| formula | symmetry | method | remark | formation energy [eV atom⁻¹] |
|---|---|---|---|---|
| hexagonal Cu3Co2Ti3 | P-62m | DFT-LDA | doubtful: it includes the strain energy of another functional's geometry | -0.24 |